ThNi$_{2}$B$_{2}$C (I4/mmm, No. 139) by DFT (r2SCAN) => CIELAB lightness L* 77, color coordinate a* -3, CIELAB b* 2, chroma C* 4
PtAu6In (Amm2) by DFT (r2SCAN) => CIELAB lightness L* 84, color coordinate a* 2, CIELAB b* 10, chroma C* 10
SrPtAl2Ge (I4mm) by DFT (r2SCAN) => CIELAB lightness L* 77, color coordinate a* -2, CIELAB b* -3, chroma C* 4
LaIr2As2 (P4/nmm) by DFT (r2SCAN) => CIELAB lightness L* 73, color coordinate a* 3, CIELAB b* 3, chroma C* 4
Zr$_{5}$Pb$_{3}$Te (zirconium lead telluride) (P6$_{3}$/mcm, No. 193) by DFT (r2SCAN) => CIELAB lightness L* 72, color coordinate a* 3, CIELAB b* -3, chroma C* 4
intermetallic Ir$_{2}$HfGa (I4/mmm, No. 139) by DFT (r2SCAN) => CIELAB lightness L* 74, color coordinate a* 8, CIELAB b* -3, chroma C* 8
LaCu2Al5 (Immm) by DFT (r2SCAN) => CIELAB lightness L* 83, color coordinate a* -2, CIELAB b* 0.00, chroma C* 2
Bi$_{2}$MgO$_{5}$ (bismuth magnesium oxide) (Cmcm, No. 63) by DFT (r2SCAN) => CIELAB lightness L* 43, color coordinate a* -2, CIELAB b* -6, chroma C* 6
CoAlSi (cobalt aluminum silicide) (P2$_{1}$/m, No. 11) by DFT (r2SCAN) => CIELAB lightness L* 70, color coordinate a* 1, CIELAB b* 2, chroma C* 2
MgIr2Ga2 (P4/mbm) by DFT (r2SCAN) => CIELAB lightness L* 77, color coordinate a* -2, CIELAB b* 2, chroma C* 3
Zr$_{6}$C$_{3}$ON$_{2}$ (C2/m, No. 12) by DFT (r2SCAN) => CIELAB lightness L* 72, color coordinate a* 14, CIELAB b* 35, chroma C* 38
intermetallic BaLaSn$_{3}$ (Cmcm, No. 63) by DFT (r2SCAN) => CIELAB lightness L* 73, color coordinate a* 1, CIELAB b* -4, chroma C* 4
HfSb (hafnium antimonide) (Cmcm, No. 63) by DFT (r2SCAN) => CIELAB lightness L* 75, color coordinate a* 1, CIELAB b* 2, chroma C* 2
V6CrCo (Pm-3) by DFT (r2SCAN) => CIELAB lightness L* 85, color coordinate a* 1, CIELAB b* 3, chroma C* 3
intermetallic LaRhIr (Imma, No. 74) by DFT (r2SCAN) => CIELAB lightness L* 82, color coordinate a* 3, CIELAB b* 9, chroma C* 9
intermetallic Ta$_{4}$RhIr$_{3}$ (Pmmm, No. 47) by DFT (r2SCAN) => CIELAB lightness L* 76, color coordinate a* -3, CIELAB b* -6, chroma C* 7